Computed values

According to r2SCAN meta-GGA, the Fe-In-Sn compound Fe3InSn2 (P6/mmm) has an average formation energy E_f for a vacancy set of 1.49 eV.
According to RPBE, the (130) surface of Ca-Cu-In compound CaCuIn2 (Cmcm) (slab: large) has an E_ads of COOH (RPBE) of -0.99 eV, an E_ads of HCOO (RPBE) of -2.39 eV and an E_ads(COOH) − E_ads(HCOO) (RPBE) of 1.401 eV.
At the r2SCAN meta-GGA level, the (121) surface of Ca2Ga3 (Immm) shows a γ_surf of 0.68 J m⁻².
At the r2SCAN+rVV10 level, tungsten silicide (W3Si4) (I4/mmm) shows an incompressibility of 252 GPa.
At the r2SCAN meta-GGA level, magnesium titanium nitride (MgTiN2) (I41/amd) shows a calculated Eg of 0.12 eV.
At the G0W0 from r2SCAN (with r2SCAN's spin-orbit coupling added) level, Ba2GeP2 (P21/c) shows a smallest direct bandgap in single-shot GW (G₀W₀) with spin–orbit effects of 1.33 eV and a calculated ΔEg (direct minus fundamental, SOC-corrected G0W0) of 0.24 eV.
At the r2SCAN+rVV10 level, the Pd-Cu-Al compound Pd2CuAl4 (R-3m) shows a G-modulus of 47 GPa and a Young's modulus (Y) of 127 GPa.
According to the study of a defect in DD-RSH-CAM (with r2SCAN+rVV10's lattice and size correction), interstitial Cu in Ag2SnTe2S (Cmc21) has a donor level below the CBM (DD-RSH-CAM) of 0.14 eV, an EA − E_VBM of the defect (DD-RSH-CAM) of 0.67 eV and a distance of the deepest charge transition level from the closer band edge, calculated with DD-RSH-CAM of 0.14 eV.
According to r2SCAN meta-GGA, aluminum titanium niobium oxide (Al16Ti7NbO40) (Fmm2) has an average volume per atom of 10.2 Å³ per atom.
In experiments on TaSi2 (P6222), the density is 9.14 g/cm³ (given as specific gravity). According to r2SCAN meta-GGA, C40 tantalum disilicide has a mass per unit volume of 9.12 g/cc, an E_hull (compound itself excluded from the hull) of -99 meV atom⁻¹, an E_coh of 6.20 eV/atom and a density of states at the Fermi level of 0.31 per eV per atom.
At the RPBE level, the (201) surface of titanium silicide (Ti3Si2) (P4/mbm) (slab: large) shows an adsorption energy of atomic hydrogen at the GGA-RPBE level of -1.03 eV.
According to DFT (PBEsol), the (21-30) surface of Sc-Ru-Al compound Sc2RuAl3 (P63/mmc) has a γ_surf of 1.66 J m⁻².